Simulation summary

* bare tetragonal SrTiO3(001), TiO2-ended, ordered monolayer of the carboxylic acid C5H10O2 (R-COOH → RCOO* + H*, R = butyl, H* on a surface anion): BEEF-vdW on rev-vdW-DF2 geometries (remark: this kind of calculation missed its lab check) energetically most favourable coverage on a per-molecule basis, of 3.3 and 4.95 3.30 molecules/nm²